According to PBE+D3(BJ), ordered AlSe0.625S0.375 in #6 has a formation energy of -0.75 eV/atom.
According to PBEsol, ordered MgS0.8Te0.2 in #119 has a formation energy of -1.27 eV/atom.
According to PBEsol, BaSc2Si2O8 in P-3 has a formation energy of -3.19 eV/atom.
According to PBE, ordered Mg0.5Zn0.5GeO2 in #8 (remark: doubtful: it includes the strain energy of another functional's geometry) has a formation energy of -1.42 eV/atom.